DFT results

When Nd2TiVO6 in P21/c is calculated with HSE06, the density is 6.66 g/cc and the E_compound − E_competing phases is -17 meV per atom.
We ran r2SCAN+rVV10 on ScPS4 in Pnna and found that its E_f is -1.06 eV per atom.
When CuAsTe(010) surface in Pnma is calculated with r2SCAN, the E_surf is 0.39 J m⁻².
We ran r2SCAN+U, by a search for non-collinear orders on Li8Mn3Sn4O15 in Cm and found that its net magnetic moment (non-collinear calculation) is 0.00 μB per formula unit.
We ran r2SCAN on NaScV2O6 in Pmc2_1 and found that its density is 4.42 g/cc, its E_compound − E_competing phases is 46 meV per atom, its E_coh is 6.01 eV per atom and its DOS(E_F) is 0.18 per eV per atom.
We ran r2SCAN on Ti5Mn4 in P-3m1 and found that its compression modulus is 78 GPa.
When As2TeS2 in Cmc2_1 is calculated with optB86b-vdW, the net spin moment is 0.00 Bohr magnetons per atom.
When Tb2CdGe2 in P4/mbm is calculated with r2SCAN, the density is 8.53 g/cc, the E_compound − E_competing phases is -43 meV per atom and the DOS(E_F) is 0.28 per eV per atom.
When Fe3Ni24AlSi4(100) surface in Pm-3m is calculated with r2SCAN, the E_surf is 2.50 J m⁻².
When ordered Ba0.4Sr0.6O in P-3m1 is calculated with r2SCAN, the theoretical minimum direct band gap is 3.39 eV.
When TiSbTe4 in P3 is calculated with r2SCAN+rVV10, the E_f is -0.43 eV per atom.
We ran r2SCAN+rVV10 on CsYSn4S10 in Cm and found that its density is 3.29 g/cc, its E_compound − E_competing phases is 29 meV per atom and its E_coh is 4.02 eV per atom.
When Cu2BeO4 in I4_1/a is calculated with the learned potential PET-MAD, at its own relaxed structure and not DFT's, the equilibrium volume predicted by a machine-learned interatomic potential is 9.34 Å^3/atom, the ML-potential energy of formation for structures optimised with the same potential is -1.156 eV per atom and the energy relative to competing phases from a machine-learning potential at its own optimized geometries is 154 meV per atom.
We ran r2SCANh on MgNi2H3 in Cmce and found that its V/N is 7.5 Å^3/atom.
When RbAu(10-12) surface in P6_3/mmc is calculated with r2SCAN, the E_surf is 0.22 J m⁻².
We ran PBEsol on LiSi2B(101) surface in P4_2/nmc and found that its work function is 3.83 eV.